Simulation summary

KBa₂As₅ (Cmc2₁), interstitial H
functional: r2SCAN+rVV10, against HSE06's band edges
defect's deepest level, from the nearer band edge: 0.25 eV
defect's donor level, below the conduction-band bottom: 0.49 eV
defect's acceptor level, above the valence-band top: 0.25 eV
formation energy of interstitial H⁺ at the valence-band top: 1.09 eV